Compound & System & Method & Remark & Defect formation energy [eV] \\
\hline
MoSi2-type Ti$_{2}$Zn & neutral Zn vacancy defect (VZn), 27-atom host supercell, Zn-rich regime & PBEsol & doubtful: it includes the strain energy of another functional's geometry & 1.86 \\